DFT results

reaction Al(CH3CH(CH2)CH3)(iPr-amd)* → Al(iPr-amd)* + CH3CH(CH2)CH3* on Al/Cu-terminated η2-CuAl(001) (axes b < c < a), iPr-amd: N,N'-diisopropylacetamidinate by r²SCAN+rVV10//rev-vdW-DF2 (remark: the same calculation in rev-vdW-DF2 missed its lab check) -> E_a from the adsorbed reactant 0.93 eV
reaction Ru(C2H5)Cp(CO)2* → Ru(C2H5)(CO)2* + (Cp)* on Ru(0001) precovered with 7.5 CO per nm², 1.59 nm² cell by RPBE//rev-vdW-DF2 (remark: DFT didn't follow the whole path; the reactant is unbound in this method, so this means little) -> E_a from the adsorbed reactant 2.38 eV
the reaction SiH3Cl* → SiH3* + Cl* on Si-terminated tetragonal MoSi2(112) precovered with 5.6 I per nm², 1.24 nm² cell by rev-vdW-DF2 (remark: this method missed its lab check on clean surfaces' barriers; the surface itself rearranges; the barrier may be too high, as the path starts above the reactants' lowest state; the layer rearranges into a higher form than its reference, and a lower one may exist; the search may have missed a lower arrangement of the layer) -> E_a from the adsorbed reactant 1.46 eV, reverse barrier referenced to the products adsorbed separately 1.33 eV
reaction Ru(C6H6)(chd)* → Ru(cyclo[CCHCHCHCHCH])(chd)* + H* on Al-terminated RuAl(100) precovered with 4.3 C2H5 per nm², 1.61 nm² cell, chd: 1,3-cyclohexadiene by RPBE//rev-vdW-DF2 (remark: the barrier may be too high, as the path starts above the reactants' lowest state; the barrier may be too low, as DFT didn't follow the whole path; the reactant is unbound in this method, so this means little) -> E_a from the adsorbed reactant 2.83 eV
reaction Ir(C2H4)2(Cp)* → Ir(C2H4)2* + (Cp)* on Ir(211) precovered with 7.7 NH per nm², 1.82 nm² cell by RPBE//rev-vdW-DF2 (remark: an adsorbate's ring lies on the surface, and has nearly left its metal; the reactant is unbound in this method, so this means little) -> E_a from the adsorbed reactant 0.20 eV
ring-opening step cyclo[CCCHCHCCHCHCH]* -> CHCHCCCHCHCCH* on the Rh(100) surface by RPBE//rev-vdW-DF2 -> E_a from the adsorbed reactant 0.95 eV
TiF3–F bond-breaking step TiF4* → TiF3* + F* on Al-terminated Al3Ti(110) with 7.1 CH3 nm⁻² preadsorbed, 1.4 nm² cell by rev-vdW-DF2 (remark: this method missed its lab check on clean surfaces' barriers; the surface itself rearranges; the layer rearranges into a lower form than its reference; an adsorbed state may be short-lived; the layer has a lower arrangement that the search missed; counts from the reactant's rearranged layer; the top may be too high, as its layer is in a higher form than the reactant's; the search may have missed a lower arrangement of the layer; the layer is metastable) -> E_a from the adsorbed reactant 1.16 eV
reaction Mo(PhEt)2* → Mo(cyclo[C(CHCH3)CHCHCHCHCH])(PhEt)* + H* on Mo(321) precovered with 9.0 NH per nm², 1.67 nm² cell, PhEt: ethylbenzene by rev-vdW-DF2 (remark: this method missed its lab check on clean surfaces' barriers; the layer rearranges into a higher form than its reference, and a lower one may exist; the search may have missed a lower arrangement of the layer) -> E_a from the adsorbed reactant 1.39 eV, E_a,app (from the gas-phase reactant) 0.70 eV
the reaction Mo(NH3)P(PF3)3* → Mo(NH3)(PF3)3* + P* on Mo/N-terminated β-Mo2N(001) by RPBE//rev-vdW-DF2 (remark: the barrier may be too low, as DFT didn't follow the whole path) -> E_a from the adsorbed reactant 0.44 eV
TiSi2(111) surface reaction TiF4* → TiF3* + F* (C54 structure, Si-terminated slab, 17.6 at./nm² of preadsorbed H), 1.36 nm² cell by r²SCAN+rVV10//rev-vdW-DF2 (remark: the same calculation in rev-vdW-DF2 missed its lab check on clean surfaces' barriers; the surface itself rearranges; the layer has a lower arrangement that the search missed; the layer rearranges into a higher form than its reference, and a lower one may exist; the search may have missed a lower arrangement of the layer; may include a further rebuilding of the surface) -> E_a from the adsorbed reactant 0.88 eV
reaction SiF3N(CH3)2* → SiF2N(CH3)2* + F* on Si-terminated ZrSi2(021) (axes c < a < b) by r²SCAN+rVV10//rev-vdW-DF2 (remark: the same calculation in rev-vdW-DF2 missed its lab check) -> E_a from the adsorbed reactant 0.42 eV, E_a,app (from the gas-phase reactant) -0.12 eV
elementary step CH3Cl* + * → CH3* + Cl* on Ni2Al3(10-11) with Al termination by rev-vdW-DF2 (remark: this method missed its lab check) -> E_a from the adsorbed reactant 0.25 eV, E_a,app (from the gas-phase reactant) -0.21 eV
the reaction SiH3N(CH3)2* → SiH2N(CH3)2* + H* on Si-terminated tetragonal WSi2(112) precovered with 9.6 CO per nm², 1.24 nm² cell by optB88-vdW//rev-vdW-DF2 (remark: the same calculation in rev-vdW-DF2 missed its lab check on clean surfaces' barriers; the surface itself rearranges; the layer rearranges into a lower form than its reference; an adsorbed state may be short-lived; the layer has a lower arrangement that the search missed; the barrier may be far too high, as the path may not begin at the reactant's lowest pose; the saddle has no imaginary mode on a rigid slab; counts from the reactant's rearranged layer; the search may have missed a lower arrangement of the layer; may include a further rebuilding of the surface; the layer is metastable) -> E_a from the adsorbed reactant 0.73 eV
C2H2* → CHC* + H* on Al-precovered Al/Rh-terminated RhAl(110) (15.8 Al/nm²), 1.01 nm² cell by r²SCAN+rVV10//rev-vdW-DF2 (remark: the same calculation in rev-vdW-DF2 missed its lab check on clean surfaces' barriers; the surface itself rearranges) -> E_a from the adsorbed reactant 1.86 eV, E_a,app (from the gas-phase reactant) -0.27 eV, transition-state destabilization relative to the clean surface, both energies referenced to the gas (positive = less stable) 0.84 eV
surface reaction cyclo[C(CHCH2)CHCHCHCH]* -> cyclo[C(CHCH)CHCHCHCH]* + H* on mixed Ni–Si-terminated NiSi(010) (cell setting with b < a < c) by r²SCAN+rVV10//rev-vdW-DF2 (remark: the same calculation in rev-vdW-DF2 missed its lab check) -> E_a from the adsorbed reactant 1.74 eV
dissociation of one CH3CH(CH2)CH3 ligand from adsorbed Al(CH3CH(CH2)CH3)3, giving Al(CH3CH(CH2)CH3)2* and CH3CH(CH2)CH3*, on Al/Sc-terminated Al3Sc(111) at a Br precoverage of 6.9 nm⁻², 2.03 nm² cell by RPBE//rev-vdW-DF2 (remark: the reactant is unbound in this method, so this means little) -> E_a from the adsorbed reactant 1.67 eV